According to HSE06-D3(BJ)//r²SCAN+rVV10, the ligand transfer F* + AlCl(CH3)2 → Cl* + AlF(CH3)2, which hands Cl to the added Zn atom (originally bonded to 5 F) on ZnF2(110) with one added ZnF2 unit (1.65 nm² cell) (remark: not checked against measurements) has a reactant adsorption energy before reaction (negative means binding) of -2.39 eV, an energy of the adsorbed products relative to the separated reactants, before desorption of -2.47 eV and a reaction energy from the separated reactants to the separated products, in the surface's lowest form found of -0.67 eV.